Calculated properties

Calculations on Ni_ad on free-standing ML 2H-MoS₂ with r2SCAN+rVV10 (remark: not checked against measurements) yield an uncharged-defect formation energy (μ_Ni from bulk fcc Ni) of 1.57 eV.
With rev-vdW-DF2, we obtain for substitutional Sb on the Sn site in freestanding 1T-SnS₂ monolayer (remark: not checked against measurements) a formation energy in the 0 charge state from solid Sb and α-Sn of 1.04 eV.
Calculations on Se-substitutional Cu in freestanding ML 2H-MoSe₂ with HSE06 (remark: a lower bound, as the guest's own compounds aren't counted; not checked against measurements) yield a formation energy of the neutral defect, Mo-rich, relative to face-centred cubic Cu of 2.06 eV and a formation energy of the neutral defect, Se-rich, relative to face-centred cubic Cu of 3.22 eV.
Calculations on Ni at the Pd site of monolayer PdS₂ in the pentagonal phase (free-standing) with r2SCAN+rVV10 (remark: not checked against measurements) yield a formation energy when neutral (from fcc Ni and fcc Pd) of 0.08 eV.
Calculations on (Ru_WV_Se) pair in suspended monolayer 2H-WSe₂ with r2SCAN+rVV10 (remark: not checked against measurements) yield a formation energy when neutral (from hcp Ru, bcc W and solid Se) of 3.64 eV.
With rev-vdW-DF2, we obtain for fluorine ad-atom on a free-standing GaSe sheet one layer thick (remark: the same atoms are lower as another defect; not checked against measurements) a neutral defect formation energy referenced to F₂ gas of -1.44 eV.
With r2SCAN+rVV10, we obtain for sulfur ad-atom on a free-standing GaS sheet one layer thick (remark: the same atoms are lower as another defect; not checked against measurements) a formation enthalpy of the neutral defect relative to α-S of 1.51 eV, an E_f (q = 0, Ga-rich) of 2.97 eV and an E_f (q = 0, S-rich) of 1.51 eV.
With r2SCAN+rVV10, we obtain for Mo-substitutional Rh in freestanding ML 2H-MoTe₂ (remark: a lower bound, as the guest's own compounds aren't counted; not checked against measurements) a formation energy of the neutral defect, Mo-rich, relative to face-centred cubic Rh of 1.23 eV and a formation energy of the neutral defect, Te-rich, relative to face-centred cubic Rh of 0.57 eV.
Calculations on Sb on In's site beside a vacancy of Se in free-standing monolayer InSe with HSE06 (remark: a lower bound, as the guest's own compounds aren't counted; not checked against measurements) yield an uncharged-defect formation energy (In-rich, μ_Sb from solid Sb) of 2.09 eV and an uncharged-defect formation energy (Se-rich, μ_Sb from solid Sb) of 2.09 eV.
Calculations on Y on Pd's site in free-standing monolayer PdSe2 (pentagonal) with HSE06 (remark: a hybrid suits the metal reservoir poorly; a lower bound, as the guest's own compounds aren't counted; not checked against measurements) yield a zero-charge defect formation energy, selenium-rich growth conditions, bulk hcp Y as reference phase of -2.88 eV and a zero-charge defect formation energy, palladium-rich growth conditions, bulk hcp Y as reference phase of -1.57 eV.
With rev-vdW-DF2, we obtain for substitutional C on the Se site in freestanding 1T-SnSe₂ monolayer (remark: depends on the cell's size; the same atoms are lower as another defect; not checked against measurements) a formation energy when neutral (from graphite and solid Se) of 3.88 eV.
Calculations on Na_B defect in a freestanding h-BN monolayer with HSE06 (remark: not checked against measurements) yield an energy to form the neutral defect with chemical potentials fixed at those of bcc Na and α-B of 7.61 eV.